DFT results

Formula; Symmetry; Theory; Volume per atom [Å³/atom]
Be₂(BH₄)F₃; P2₁/c, No. 14; r2SCAN+rVV10; 9.8
spinel Er₂MgSe₄; -; r2SCAN+rVV10; 27.1